DFT results

Compound, Symmetry, Case, Method, Result
SrRb2Br4, C2, Br-site vacancy (V_{Br}), the study of a defect in DD-RSH-CAM (on r2SCAN's structures), anion vacancy donor level below the conduction band minimum (DD-RSH-CAM) 1.19 eV; EA − E_VBM of the defect (DD-RSH-CAM) 6.57 eV; deepest defect level from the nearest band edge (DD-RSH-CAM) 1.19 eV
SrLi2O2, P-3m1, O-site vacancy (V_{O}), the study of a defect in DD-RSH-CAM (on r2SCAN's structures), anion vacancy donor level below the conduction band minimum (DD-RSH-CAM) 1.71 eV; deepest defect level from the nearest band edge (DD-RSH-CAM) 3.00 eV